Calculated properties

| compound | case | theory | remark | As 3d5/2 BE (vs. E_vac of the adsorbate-free surface, one-point calibration to experiment) [eV] |
|---|---|---|---|---|
| GaAs(100)-(2×2), ending in As dimers with one H each | surface As atom (bonded to 2 Ga and As; 0.2 Å below the adsorbate-free surface's top heavy atom) beside reacted SiMe3(NMe2) (turned into C5H16NSi (with H from the slab, with no bond to the surface)), coverage 0.78 per nm² | HSE06 ΔSCF on r²SCAN+rVV10 geometries | its lab check passed, but had no case like this; its calibration, in a metal, may not carry over; other products may be lower | 45.32 |